DFT results

Q: What does r2SCAN+rVV10 give for ordered Mg0.6Zn0.4Te (I-4m2)?
A: The energy of formation is -0.8 eV per atom.

Task: estimate the rMS-RPBEl result for KNaTeBr6 (P312).
Answer: energy of formation -1.0 eV per atom